DFT results

GGA-PBEsol run on HfRu2TiO8 in P4mm finished: CBM effective mass = 1.92 m₀
GFN1-xTB (tight binding) run on W3MoS8 in Imm2, under biaxial strain of +0.8% in the (010) plane (remark: doubtful) finished: directional harmonic mean hole mass ⟨1/m_h*⟩⁻¹ = 1.004 m₀
GGA-PBEsol run on cubic vanadium monocarbide, under biaxial strain of -0.8% in the (001) plane finished: wavenumber of the lowest-lying optical phonon at the Brillouin zone centre (negative if imaginary) = 557.8 cm⁻¹
GGA-PBE run on FeIr in R-3m (remark: doubtful: the average over energy may be far from the value at the Fermi level itself, and can even change the other way) finished: electronic DOS in a window of about ±0.4 eV centered on the Fermi energy = 0.922 states/eV per atom
DFT-LDA run on WMoS2Se2 in P-6m2 finished: CBM effective mass = 0.63 m₀
DFT-LDA run on sodium nitrite in Imm2, [010] axis strained uniaxially by +1.6% finished: CBM effective mass = 2.46 m₀
r²SCAN run on Ti2BiAlO6 in P4/mmm, under 2.5 GPa finished: volume = 12 Å³/atom
GGA-PBEsol run on BZrN2Cl in I-4m2 finished: volume = 14 Å³/atom
GGA-PBE run on TbCo2Ge in Pnma finished: volume = 16 Å³/atom
GGA-PBE run on TiSi2O6 in C2 finished: static relative permittivity = 6
HSE06@PBE run on BaHgF4 in R-3m finished: calculated lowest direct bandgap = 4.463 eV
r²SCAN+rVV10 run on C2S in P63mc (remark: doubtful: it includes the strain energy of another functional's geometry) finished: energy difference ΔE with respect to the Pnma phase = 239.3 meV per atom